Calculated properties

With rev-vdW-DF2//r2SCAN+rVV10, we obtain for the reaction O-H* + AlMe2(OiPr) → O-AlMe(OiPr)* + CH4 (first ligand exchange) on hydroxylated β-Ga2O3(010) surface (5.8 terminal OH nm⁻², 5.8 bridging OH nm⁻²) (surface supercell of 1.37 nm²) (remark: r2SCAN+rVV10 missed its lab check on barriers) an activation barrier from the adsorbed state of 0.63 eV, a transition-state energy relative to the separated reactants of -1.24 eV and a backward barrier from the adsorbed products of 2.12 eV. With r2SCAN + T-matrix and Boltzmann transport, we obtain for H on O's site in wurtzite BeO [P63mc] (charge -1, H relaxed off the site, like an interstitial beside a vacancy, no free-carrier scattering, 1e20 defects/cm³) (remark: this method missed its lab check on dopants that give free carriers; the defect's scattering is probably a little low) a mode-averaged phonon-defect scattering rate at 3 THz with only the interatomic force constants (IFCs) perturbed of 2.4 ns⁻¹, a mode-averaged phonon-defect scattering rate at 4 THz with only the interatomic force constants (IFCs) perturbed of 11 ns⁻¹, a mode-averaged phonon-defect scattering rate at 6 THz with only the interatomic force constants (IFCs) perturbed of 120 ns⁻¹, a mode-averaged phonon-defect scattering rate at 8 THz with only the interatomic force constants (IFCs) perturbed of 200 ns⁻¹, a mode-averaged phonon-defect scattering rate at 12 THz with only the interatomic force constants (IFCs) perturbed of 140 ns⁻¹ and a mode-averaged phonon-defect scattering rate at 16 THz with only the interatomic force constants (IFCs) perturbed of 150 ns⁻¹. Calculations on the reaction Ru(hfac)2* → Ru(hfac)* + hfac* on Ru(0001) (hfac: hexafluoroacetylacetonate) with rev-vdW-DF2 (remark: this method puts whole depositions too far uphill) yield a reaction energy for separately adsorbed reactants and products of 0.40 eV. With r2SCAN, we obtain for S substituting for Mo at the coincidence interface of tetragonal MoSi2(110) with Si-terminated 3C-SiC(111) (Γ = 1/0.71 atoms/nm², 4:9 interface supercell, twisted by 0.1°, SiC lattice strained -2% and -2.3%) (remark: not checked against measurements; an idealized interface, with no sites tried inside the SiC; the solute relaxes over 1 Å off that site) an impurity segregation energy at the most favourable site with respect to a substitutional lattice site in bulk MoSi2 (negative = exothermic) of -4.19 eV. Calculations on the step along [1-11] on the (110) surface of MoSi2 (C11b structure, unreconstructed, one layer high, from the vicinal (4 3 -1) surface with terraces 13.7 Å wide, second lowest-energy edge termination in PBEsol at midway chemical potentials, whose least coordinated atom is Si with 5 neighbours, with 1 more Si atom per period than the crystal and its terraces would have) with PBEsol (remark: such dipoles came out smaller than the few measured ones) yield a dipole moment per step-edge period μ_step (positive for a work function decrease) of -0.548 D. Calculations on the gas-phase dissociative ionization e⁻ + PMe2Ph → PMe2⁺ + Ph + 2 e⁻ with PBE0-D3(BJ)//ωB97X-D3(BJ) (remark: not checked against measurements) yield a thermochemical threshold at 0 K of 11.44 eV. With ωB97X-D3(BJ), we obtain for the gas-phase ligand exchange MoCl4 + Zn(C2H5)2 → Mo(C2H5)Cl3 + Zn(C2H5)Cl a length of the first reactant's molybdenum–chlorine bond undergoing reaction of 2.22 Å, a Mo-Cl Mayer BO (reacting bond, reactant 1) of 1.12, a q_Hirshfeld(Mo) in the first reactant of 0.61 e, a Zn–C bond length (reacting bond, second reactant) of 1.96 Å, a Mayer bond order in reactant 2 of the Zn–C bond involved in the reaction of 0.97 and a charge on the zinc centre in the second reactant by Hirshfeld partitioning of 0.48 e. With HSE06 on r2SCAN geometries, we obtain for a Zn atom (neighbours O at 1.94, 1.97, 2.03 and 2.24 Å; nearest metal Zn at 2.75 Å; 2.28 Å from the defect) at an O vacancy (charge +1; the missing O was bonded to 2 In and 2 Zn; nearest metals In at 1.8 Å, Zn at 2.3 Å, In at 2.6 Å, Zn at 3.2 Å and Zn at 3.3 Å) in amorphous In-Zn oxide (In:Zn = 1:3) (remark: a learned potential made the glass; it may ionize in a larger cell; this form is never the stable one in HSE06) a s contribution to the local spin moment in the PAW sphere of 0.004 electrons, a p-orbital spin population in the atom's PAW sphere of 0.005 electrons and a net spin of d character in the atom's projector augmented-wave sphere of 0.004 electrons. Calculations on an H atom in an interstitial position near the boundary between nitrided SiO2 and 4H-SiC polar faces (2.1 Å into the 4H-SiC from interface 2, the C face, (000-1), of 4H-SiC against nitrided SiO2, bonded to 1 C at charge +1, bonded to 1 C at charge -1, Fermi level at the VBM of 4H-SiC, against H2 molecules) with HSE06 (remark: one site in one model; not checked against measurements) yield a ΔEf, charge state +1 of -0.35 eV, a ΔEf, charge state 0 of 0.93 eV and a ΔEf, charge state -1 of 2.49 eV. With r2SCAN, we obtain for a silicon-on-aluminum substitution in monoclinic YAl3N4 [Cm] (ordered-alloy cell, site 2a, N coordination number 4, mean interatomic distance to these N atoms 1.96 Å) a minimum Si–N interatomic distance in charge state +1 of 1.79 Å, a Si off-site displacement, q = +1 of 0.13 Å, a minimum Si–N interatomic distance in charge state -1 of 1.81 Å and a Si off-site displacement, q = -1 of 0.33 Å. Calculations on an O atom (neighbours Zn at 1.93 Å (which has 4 O), Ga at 1.99 Å (5 O), In at 2.15 Å (5 O), In at 2.21 Å (4 O); 3.57 Å from the defect) at an O vacancy holding one H (charge 0; as H on metal; the missing O was bonded to 1 In and 2 Ga; nearest metals Ga at 1.9 Å, In at 2.6 Å, Ga at 2.7 Å, In at 3.0 Å and In at 3.6 Å) in amorphous 1:2:1 indium-gallium-zinc oxide with HSE06 on r2SCAN geometries (remark: not checked against measurements; a learned potential made the glass; this form is never the stable one in HSE06) yield an oxygen-17 isotropic hyperfine coupling (HFC) of -57.7 MHz, a principal ¹⁷O hyperfine coupling constant of smallest magnitude of -46.9 MHz, an intermediate-magnitude ¹⁷O A-tensor principal component of -47.2 MHz and a ¹⁷O hyperfine tensor eigenvalue of greatest magnitude of -79.0 MHz. Calculations on a pair of neutral Te and Os atoms in vacuum (zero of energy at infinitely separated atoms, lowest electronic state obtained) with scalar-relativistic MP2 (remark: not checked against measurements; lacks spin-orbit coupling, which matters here) yield an interaction energy at a separation of 2 Å of -0.696 eV and an interaction energy at a separation of 2.2 Å of -2.789 eV. Calculations on the Σ7 (321)[-111] symmetric tilt grain boundary in bcc W with r2SCAN yield a r_max of interstitial sites (site centre to nearest nucleus) of 2.10 Å. Calculations on polar orthorhombic (Pca21) Hf0.5Zr0.5O2 with Ga on 6.25% of the cation sites and compensating vacancies on 1.56% of the O sites (coherent with the (001) plane of the polar phase at +3% biaxial strain, in its own most stable orientation, one SQS supercell (Hf15Zr15Ga2O63)) with HSE06 on r2SCAN+rVV10 geometries (remark: not checked against measurements) yield a relative energy ΔE (vs. monoclinic film) of 92.7 meV per formula unit. With RPBE ΔSCF on r2SCAN+rVV10 geometries, we obtain for an N atom (bonded to 2 C and Si, and to Mo of the surface) of intact adsorbed SiH3(NiPr2) on bare Mo(110) slab (surface concentration Γ = 0.89 nm⁻²) (remark: its lab check passed, but had no case like this; at best metastable, as a reacted form is lower) a N 1s core-level binding energy relative to EF (calibrated against one experimental peak) of 398.66 eV. Calculations on chlorotrimethylsilane adsorbed on a-Al2O3 with an OH site density of 7.2 sites/nm² (supercell area of 1.11 nm²) with r2SCAN+rVV10 (remark: not checked against measurements; one patch of a glass that a learned potential made; the slab has a lower form) yield an energy of molecular adsorption, with negative values meaning bound of -0.70 eV.